SevenNet-0 (machine-learned potential) run on MgLi₄ (C2/m) (remark: without LO-TO splitting) finished: highest Γ-point phonon frequency = 281 cm-1
DFT-LDA run on AlInCu₂O₄ (P3̄m1) (remark: doubtful: it includes the strain energy of another functional's geometry) finished: ΔH_f = -1.7 eV/atom
DFT (PBEsol) run on Zn2SSe (P3m1), (11-20) surface, 3.9 Å film finished: E_vac − E_VBM = 6.1 eV
WC run on LuN (I4/mmm), Hf substituting for Lu, under -0.8% of biaxial strain in the (001) plane, 25% Hf (remark: doubtful) finished: electronic density of states near the Fermi level (within about 0.4 eV) = 0.138 states/eV per atom